First-principles data

r2SCAN+U gives Ce7TcBr12 (R-3) a nearest neighbours (Ce–Tc) of 2.79 Å and a nearest neighbours (Ce–Br) of 3.02 Å.